Sr5Mg24Ge18 (No. 65) / DFT-r2SCAN / bulk modulus K 52 GPa